First-principles data

GaReO₅ (I-4, no. 82) / r2SCAN meta-GGA / net spin moment: 0.00 Bohr magnetons per atom
ScNb₃O₆ (P6₃22, no. 182) / r2SCAN meta-GGA / net spin moment: 0.00 Bohr magnetons per atom
Sc3IrMo4O16 (Immm) / r2SCAN+U / net spin moment: 0.00 Bohr magnetons per atom
Li₂Ba₂SrCaSi₂N₆ (Cc, no. 9) / r2SCAN meta-GGA / net spin moment: 0.00 Bohr magnetons per atom